Relaxed structures from a DFT study of interstitial Ni at the Ga core of the 90° Shockley partial in GaP (F-43m)

They can include metastable forms and reference structures, such as a clean host or a free molecule. Learned potentials proposed many of the starting structures, and made any amorphous part.

The defect in the dipole's cell (Ga288NiP288, charge +3, net moment 1 μB), relaxed in r2SCAN:
577
Lattice="18.8726 -18.9398 0.0166 21.1277 18.9398 -0.0294 0 0 15.4207" pbc="T T T"
P 19.644 -16.172 0.012
Ga 21.834 -15.352 0.012
P 15.076 -13.024 0.011
P 21.742 -12.997 0.01
Ga 17.304 -12.227 0.01
P 10.564 -9.871 0.02
Ga 28.383 -5.951 0.014
Ga 8.343 -5.832 0.021
P 28.447 -3.586 0.009
P 8.341 -3.379 0.013
Ga 3.684 -2.757 0.011
Ga 1.059 0.409 0.02
Ga 7.354 0.703 0.015
P 34.083 2.707 0.001
P 7.253 2.978 -0.007
Ga 36.309 3.554 -0.012
P 16.026 5.895 -0.007
P 22.683 5.932 -0.01
P 29.429 5.86 0.03
Ga 18.248 6.693 -0.011
Ga 24.929 6.717 -0.003
Ga 31.677 6.673 -0.002
P 11.672 9.06 -0.013
P 18.287 9.052 -0.005
P 24.976 9.09 -0.005
Ga 13.883 9.818 0.02
Ga 20.502 9.857 -0.011
Ga 27.219 9.888 0.007
P 20.476 12.221 -0.013
P 27.224 12.282 -0.008
Ga 16.06 12.944 -0.011
Ga 22.694 13.016 -0.014
P 22.594 15.381 -0.022
Ga 18.139 16.146 -0.023
P 3.33 -0.398 0.064
Ga 29.413 3.471 0.083
P 13.861 12.161 0.063
Ga 30.67 -2.891 0.22
P 31.272 -0.6 0.747
Ni 8.862 -0.843 0.831
P 33.339 -0.603 1.638
Ga 23.402 0.412 1.844
Ga 10.342 0.629 1.841
P 16.33 -16.176 1.935
Ga 18.542 -15.368 1.942
P 18.429 -13.013 1.936
P 25.024 -12.914 1.936
Ga 13.915 -12.272 1.939
Ga 20.639 -12.214 1.939
P 13.917 -9.887 1.935
P 20.614 -9.857 1.929
P 27.217 -9.826 1.915
Ga 16.16 -9.087 1.934
Ga 22.822 -9.05 1.931
Ga 29.443 -9.122 1.924
Ga 9.443 -9.049 1.949
P 29.439 -6.793 1.929
P 16.207 -6.713 1.932
P 22.86 -6.696 1.922
P 9.469 -6.642 1.95
Ga 11.739 -5.896 1.904
Ga 18.452 -5.923 1.925
Ga 25.076 -5.922 1.921
P 18.577 -3.556 1.922
P 25.17 -3.563 1.912
P 4.879 -3.514 1.939
P 11.826 -3.517 1.87
Ga 33.763 -2.924 1.928
Ga 14.127 -2.758 1.902
Ga 27.386 -2.816 1.928
Ga 20.824 -2.748 1.911
P 27.706 -0.458 1.857
P 14.439 -0.402 1.872
P 21.133 -0.394 1.888
Ga 4.474 0.445 1.948
Ga 16.714 0.396 1.879
Ga 37.77 0.408 1.895
P 16.993 2.746 1.905
P 4.067 2.786 1.926
P 23.685 2.764 1.899
P 10.44 2.926 1.899
Ga 32.838 3.424 1.929
Ga 25.971 3.525 1.91
Ga 12.679 3.62 1.912
Ga 19.23 3.554 1.904
P 32.794 5.828 1.918
P 19.344 5.912 1.914
P 26.05 5.899 1.918
P 12.735 5.955 1.914
Ga 14.957 6.698 1.922
Ga 21.573 6.717 1.915
Ga 8.354 6.787 1.885
P 14.979 9.042 1.94
P 21.618 9.081 1.917
P 28.338 9.064 1.936
Ga 17.187 9.835 1.923
Ga 23.849 9.877 1.919
P 17.158 12.19 1.924
P 23.837 12.248 1.914
Ga 19.358 12.997 1.915
Ga 26.071 13.049 1.92
P 19.254 15.357 1.903
Ga 21.448 16.165 1.903
P 21.135 18.527 1.911
Ga 31.638 -6.051 2.034
Ga 7.129 -2.723 2.002
Ga 6.193 3.704 1.962
Ga 28.308 6.668 1.96
P 6.969 -0.341 2.147
P 30.488 2.653 2.061
P 31.598 -3.715 2.168
Ga 29.861 0.365 2.369
P 11.284 -0.391 3.712
Ga 26.598 0.387 3.736
Ga 34.31 0.382 3.711
Ga 26.113 -9.086 3.85
P 26.121 -6.752 3.849
P 19.554 -6.713 3.849
Ga 21.776 -5.909 3.848
P 28.336 -3.761 3.843
P 21.896 -3.549 3.838
Ga 17.479 -2.755 3.846
Ga 24.122 -2.758 3.835
Ga 10.732 -2.715 3.809
P 17.753 -0.398 3.837
P 24.386 -0.402 3.806
P 36.613 -0.42 3.758
Ga 1.118 0.41 3.832
Ga 13.496 0.42 3.844
Ga 20.039 0.407 3.82
P 34.054 2.73 3.834
P 13.723 2.771 3.822
P 20.318 2.76 3.828
Ga 36.303 3.542 3.824
Ga 15.943 3.556 3.835
Ga 22.572 3.559 3.827
P 16.036 5.908 3.848
P 22.683 5.924 3.837
P 9.444 6.068 3.821
Ga 18.255 6.699 3.842
Ga 24.93 6.71 3.842
Ga 11.668 6.759 3.841
P 11.67 9.088 3.847
P 18.289 9.054 3.846
P 24.976 9.086 3.844
Ga 20.503 9.858 3.845
P 20.476 12.22 3.841
P 27.227 12.28 3.849
Ga 22.691 13.014 3.84
P 22.591 15.378 3.828
Ga 18.141 16.165 3.821
P 19.655 -16.176 3.866
Ga 21.846 -15.365 3.886
P 15.071 -13.036 3.862
P 21.744 -13.011 3.866
Ga 17.302 -12.236 3.862
Ga 23.93 -12.185 3.881
P 10.562 -9.879 3.873
P 17.283 -9.873 3.857
P 23.904 -9.844 3.862
Ga 12.803 -9.067 3.862
Ga 19.509 -9.076 3.856
P 12.837 -6.678 3.854
Ga 28.344 -6.079 3.856
Ga 15.096 -5.904 3.857
Ga 8.346 -5.821 3.89
P 34.856 -3.623 3.871
P 15.197 -3.526 3.862
P 8.37 -3.402 3.91
Ga 3.679 -2.765 3.862
P 3.39 -0.397 3.858
P 27.067 2.717 3.862
P 7.251 2.918 3.878
Ga 9.408 3.761 3.855
P 29.423 5.854 3.914
Ga 31.677 6.662 3.853
Ga 13.892 9.808 3.876
Ga 27.218 9.887 3.857
P 13.879 12.141 3.918
Ga 16.061 12.96 3.858
Ga 29.398 3.464 3.98
Ga 30.453 -2.919 4.097
Ga 7.746 0.64 4.211
P 29.88 -0.612 4.639
Ga 9.95 0.639 5.303
P 27.802 -0.6 5.503
P 33.43 -0.47 5.685
P 21.118 -0.393 5.748
Ga 23.363 0.422 5.743
Ga 37.753 0.396 5.692
P 10.507 2.883 5.71
Ga 12.702 3.626 5.739
P 21.16 18.54 5.725
P 16.309 -16.186 5.782
Ga 18.529 -15.384 5.793
P 18.421 -13.025 5.79
P 25.03 -12.952 5.812
Ga 13.949 -12.236 5.791
Ga 20.633 -12.226 5.794
P 13.934 -9.865 5.784
P 20.608 -9.866 5.785
P 27.216 -9.824 5.784
Ga 9.443 -9.059 5.804
Ga 16.172 -9.076 5.782
Ga 22.815 -9.058 5.787
Ga 29.44 -9.107 5.797
P 29.439 -6.773 5.803
P 9.46 -6.661 5.811
P 16.218 -6.709 5.772
P 22.849 -6.707 5.779
Ga 11.717 -5.866 5.789
Ga 18.459 -5.919 5.773
Ga 25.065 -5.947 5.777
P 4.821 -3.56 5.793
P 18.586 -3.555 5.762
P 25.138 -3.597 5.772
P 11.773 -3.468 5.795
Ga 27.35 -2.908 5.754
Ga 33.746 -2.834 5.783
Ga 7.034 -2.719 5.813
Ga 14.09 -2.725 5.804
Ga 20.83 -2.747 5.764
Ga 4.326 0.417 5.85
Ga 16.696 0.405 5.79
P 4.059 2.776 5.802
P 17.004 2.754 5.764
P 23.663 2.771 5.763
Ga 25.936 3.55 5.763
Ga 32.921 3.533 5.8
Ga 6.216 3.647 5.825
Ga 19.242 3.553 5.76
P 19.348 5.913 5.768
P 26.036 5.914 5.777
P 32.842 5.9 5.779
P 12.75 5.962 5.758
Ga 14.967 6.71 5.779
Ga 21.576 6.709 5.766
Ga 28.292 6.689 5.816
Ga 8.35 6.786 5.766
P 14.986 9.051 5.801
P 21.613 9.071 5.771
P 28.33 9.072 5.792
Ga 17.196 9.834 5.775
Ga 23.842 9.858 5.772
P 17.169 12.184 5.775
P 23.816 12.224 5.768
Ga 19.363 13.008 5.767
Ga 26.041 13.016 5.772
P 19.257 15.371 5.752
Ga 21.455 16.175 5.755
Ga 31.647 -6.041 5.858
P 31.616 -3.701 5.943
P 6.524 -0.392 5.923
P 14.389 -0.36 5.862
P 30.683 2.698 5.921
Ga 31.291 0.405 6.225
P 9.875 -0.379 7.463
Ga 10.439 -2.712 7.642
P 24.532 -0.397 7.612
Ga 26.845 0.392 7.57
Ga 34.549 0.366 7.563
Ga 9.473 3.68 7.648
P 19.64 -16.178 7.725
Ga 21.833 -15.365 7.735
P 15.076 -13.03 7.719
P 21.744 -13.006 7.723
Ga 17.304 -12.232 7.718
Ga 23.931 -12.168 7.725
P 10.562 -9.875 7.734
P 17.283 -9.867 7.71
P 23.919 -9.822 7.714
Ga 12.807 -9.08 7.711
Ga 19.508 -9.07 7.71
Ga 26.131 -9.042 7.708
P 12.853 -6.699 7.693
P 19.554 -6.706 7.702
P 26.162 -6.695 7.709
Ga 28.384 -5.952 7.724
Ga 8.278 -5.893 7.734
Ga 15.11 -5.927 7.7
Ga 21.777 -5.901 7.703
P 15.235 -3.559 7.688
P 28.448 -3.587 7.719
P 34.85 -3.646 7.697
P 8.202 -3.52 7.742
P 21.902 -3.538 7.693
Ga 3.669 -2.757 7.73
Ga 17.505 -2.767 7.692
Ga 24.132 -2.744 7.692
P 17.82 -0.414 7.675
P 36.76 -0.426 7.651
Ga 1.065 0.402 7.729
Ga 20.059 0.409 7.673
P 27.102 2.736 7.667
P 34.081 2.705 7.709
P 7.332 2.796 7.717
P 20.322 2.762 7.69
P 13.766 2.904 7.694
Ga 36.308 3.55 7.695
Ga 15.997 3.604 7.694
Ga 22.57 3.567 7.691
P 16.06 5.945 7.706
P 22.677 5.925 7.699
P 29.427 5.858 7.74
P 9.456 6.007 7.674
Ga 11.67 6.738 7.688
Ga 18.276 6.72 7.699
Ga 24.921 6.703 7.707
Ga 31.676 6.671 7.71
P 11.673 9.067 7.697
P 18.298 9.072 7.706
P 24.959 9.071 7.705
Ga 13.886 9.823 7.731
Ga 20.51 9.866 7.699
Ga 27.197 9.856 7.719
P 20.476 12.227 7.697
P 27.178 12.231 7.707
Ga 16.063 12.947 7.698
Ga 22.691 13.016 7.697
P 22.585 15.378 7.689
Ga 18.143 16.147 7.685
P 3.321 -0.4 7.788
Ga 7.621 0.427 7.825
Ga 13.479 0.602 7.832
Ga 29.411 3.47 7.793
P 13.863 12.166 7.773
Ga 30.671 -2.892 7.929
P 31.274 -0.6 8.457
Ga 11.033 0.636 9.182
P 33.342 -0.603 9.347
P 11.782 -3.465 9.513
P 16.323 -16.179 9.644
Ga 18.533 -15.37 9.649
P 18.425 -13.014 9.645
P 25.035 -12.966 9.634
Ga 13.915 -12.278 9.646
Ga 20.634 -12.213 9.643
P 13.92 -9.894 9.637
P 20.612 -9.855 9.637
P 27.216 -9.834 9.627
Ga 16.162 -9.093 9.638
Ga 29.441 -9.123 9.635
Ga 22.819 -9.045 9.635
P 29.439 -6.794 9.64
P 16.214 -6.72 9.63
P 22.858 -6.692 9.63
Ga 11.719 -5.862 9.59
Ga 18.455 -5.925 9.63
Ga 25.075 -5.918 9.632
P 18.587 -3.558 9.622
P 25.17 -3.56 9.623
Ga 33.764 -2.925 9.638
Ga 27.387 -2.816 9.638
Ga 14.118 -2.747 9.59
Ga 20.831 -2.745 9.618
P 27.704 -0.457 9.566
P 14.579 -0.406 9.627
P 21.14 -0.391 9.592
Ga 16.81 0.408 9.607
Ga 23.407 0.414 9.552
Ga 37.763 0.405 9.602
P 4.07 2.772 9.639
P 17.023 2.761 9.621
P 23.685 2.765 9.611
P 10.535 2.889 9.569
Ga 32.837 3.422 9.639
Ga 25.971 3.524 9.621
Ga 6.228 3.63 9.616
Ga 19.251 3.562 9.621
Ga 12.715 3.695 9.628
P 32.793 5.825 9.629
P 19.354 5.919 9.627
P 26.049 5.897 9.629
P 12.761 6.012 9.631
Ga 14.982 6.727 9.637
Ga 21.579 6.719 9.628
Ga 8.351 6.776 9.592
P 21.617 9.081 9.629
P 28.336 9.059 9.647
Ga 17.197 9.848 9.636
Ga 23.845 9.872 9.631
P 17.161 12.199 9.637
P 23.824 12.239 9.628
Ga 19.36 13.001 9.627
Ga 26.052 13.04 9.635
P 19.252 15.359 9.616
Ga 21.444 16.165 9.616
P 21.122 18.526 9.616
Ga 9.442 -9.049 9.665
P 9.458 -6.646 9.656
Ga 31.638 -6.052 9.745
P 4.846 -3.529 9.662
Ga 7.073 -2.687 9.701
Ga 4.461 0.422 9.699
Ga 28.308 6.666 9.672
P 14.99 9.064 9.653
P 30.487 2.653 9.772
P 31.598 -3.715 9.879
P 6.764 -0.325 9.857
Ga 29.86 0.364 10.078
P 11.35 -0.374 11.289
Ga 26.598 0.388 11.448
Ga 34.308 0.381 11.423
P 12.842 -6.683 11.527
P 15.214 -3.544 11.535
P 21.895 -3.546 11.549
Ga 17.494 -2.76 11.544
Ga 24.121 -2.756 11.547
Ga 10.755 -2.686 11.483
P 24.385 -0.399 11.519
P 36.61 -0.42 11.471
Ga 13.547 0.407 11.55
Ga 20.077 0.408 11.54
P 34.052 2.729 11.545
P 13.736 2.772 11.527
P 20.327 2.763 11.549
Ga 36.3 3.542 11.535
Ga 15.949 3.557 11.547
Ga 22.578 3.562 11.543
Ga 9.444 3.715 11.513
P 9.457 6.035 11.512
P 22.579 15.372 11.547
Ga 18.138 16.166 11.534
P 19.643 -16.175 11.573
Ga 21.833 -15.359 11.57
P 15.07 -13.036 11.572
P 21.737 -13.006 11.57
Ga 17.3 -12.236 11.57
Ga 23.925 -12.185 11.553
P 10.563 -9.879 11.585
P 17.282 -9.872 11.566
P 23.902 -9.844 11.559
Ga 12.805 -9.071 11.556
Ga 19.508 -9.075 11.564
Ga 26.112 -9.086 11.556
P 26.12 -6.752 11.559
P 19.553 -6.712 11.558
Ga 28.343 -6.079 11.567
Ga 15.103 -5.917 11.551
Ga 21.775 -5.906 11.557
Ga 8.347 -5.791 11.588
P 28.336 -3.761 11.554
P 34.854 -3.623 11.584
P 8.374 -3.362 11.596
Ga 3.66 -2.764 11.58
P 3.315 -0.404 11.572
P 17.811 -0.405 11.563
Ga 1.076 0.408 11.551
P 27.067 2.717 11.574
P 7.277 2.898 11.567
P 16.043 5.91 11.561
P 22.687 5.927 11.552
P 29.423 5.854 11.627
Ga 18.26 6.7 11.554
Ga 24.933 6.713 11.555
Ga 31.677 6.662 11.565
Ga 11.668 6.768 11.555
P 11.668 9.094 11.562
P 18.291 9.055 11.559
P 24.979 9.089 11.556
Ga 13.893 9.81 11.59
Ga 20.504 9.857 11.558
Ga 27.221 9.893 11.566
P 13.879 12.143 11.631
P 20.473 12.218 11.555
P 27.232 12.288 11.557
Ga 16.061 12.961 11.571
Ga 22.687 13.011 11.554
Ga 29.398 3.464 11.692
Ga 30.453 -2.919 11.808
Ga 7.752 0.604 11.855
P 29.88 -0.612 12.35
Ga 9.995 0.606 12.922
P 27.802 -0.601 13.214
P 11.833 -3.522 13.432
P 33.43 -0.469 13.398
Ga 37.74 0.397 13.411
P 10.49 2.864 13.406
Ga 12.686 3.61 13.437
P 21.139 18.539 13.449
P 16.306 -16.184 13.495
Ga 18.525 -15.379 13.5
P 18.419 -13.021 13.502
P 25.019 -12.916 13.495
Ga 13.949 -12.233 13.5
Ga 20.631 -12.221 13.498
P 13.933 -9.862 13.488
P 20.606 -9.863 13.495
P 27.219 -9.831 13.486
Ga 16.172 -9.076 13.491
Ga 22.814 -9.059 13.489
Ga 29.439 -9.104 13.509
Ga 9.444 -9.049 13.513
P 29.438 -6.772 13.516
P 16.217 -6.709 13.48
P 22.848 -6.707 13.487
P 9.472 -6.642 13.506
Ga 11.742 -5.899 13.469
Ga 18.458 -5.921 13.483
Ga 25.064 -5.946 13.487
P 18.585 -3.557 13.473
P 25.137 -3.596 13.483
P 4.851 -3.54 13.503
Ga 27.349 -2.908 13.464
Ga 14.13 -2.766 13.479
Ga 33.744 -2.834 13.496
Ga 7.072 -2.687 13.518
Ga 20.83 -2.748 13.477
P 14.452 -0.409 13.525
P 21.128 -0.394 13.476
Ga 4.278 0.432 13.521
Ga 16.73 0.397 13.498
Ga 23.37 0.423 13.463
P 16.996 2.747 13.48
P 4.045 2.791 13.489
P 23.667 2.773 13.478
Ga 32.921 3.533 13.512
Ga 19.236 3.552 13.478
Ga 25.939 3.553 13.477
Ga 6.183 3.7 13.454
P 12.745 5.949 13.467
P 19.347 5.911 13.482
P 26.04 5.919 13.49
P 32.843 5.899 13.49
Ga 14.96 6.701 13.488
Ga 21.577 6.711 13.48
Ga 28.295 6.694 13.528
Ga 8.357 6.775 13.45
P 14.983 9.043 13.513
P 21.618 9.074 13.483
P 28.334 9.08 13.501
Ga 17.192 9.829 13.487
Ga 23.848 9.866 13.484
P 17.167 12.18 13.488
P 23.828 12.234 13.48
Ga 19.359 13.005 13.48
Ga 26.057 13.033 13.48
P 19.252 15.368 13.467
Ga 21.447 16.174 13.471
Ga 31.646 -6.04 13.57
P 6.492 -0.358 13.583
P 30.684 2.698 13.633
P 31.615 -3.701 13.655
Ga 31.29 0.405 13.936
P 10.809 -0.357 15.085
P 24.535 -0.399 15.329
Ga 26.847 0.392 15.283
Ga 34.546 0.368 15.279
Ga 9.465 3.689 15.337
Ga 23.926 -12.155 15.425
P 17.281 -9.863 15.425
P 23.918 -9.813 15.421
Ga 12.811 -9.082 15.422
Ga 19.508 -9.07 15.423
Ga 26.133 -9.045 15.412
P 12.856 -6.704 15.403
P 19.55 -6.706 15.417
P 26.163 -6.697 15.416
Ga 15.114 -5.93 15.414
Ga 21.776 -5.906 15.415
P 15.236 -3.564 15.405
P 34.847 -3.649 15.409
P 21.899 -3.542 15.407
Ga 17.504 -2.772 15.405
Ga 10.709 -2.725 15.351
Ga 24.13 -2.746 15.404
P 17.808 -0.417 15.403
P 36.756 -0.426 15.371
Ga 13.312 0.444 15.395
Ga 20.05 0.408 15.395
P 27.104 2.737 15.378
P 13.67 2.779 15.391
P 20.32 2.761 15.404
Ga 15.921 3.54 15.404
Ga 22.57 3.571 15.404
P 9.449 6.013 15.377
Ga 11.67 6.729 15.395
